Calculated properties

With r2SCAN meta-GGA, we obtain for Mg_Ga at the Ga core of the perfect 60° dislocation in gallium arsenide (F-43m) (Burgers vector 1/2⟨110⟩, line along ⟨110⟩, glide plane (111), core structure: glide set, with a 5/7 ring and a single period, one defect per 16.0 Å of line) (remark: this method missed its lab check in Si; includes the potential of a charged line, which depends on the cell) a dislocation binding energy of the defect with charge -1, positive if attractive of 0.68 eV.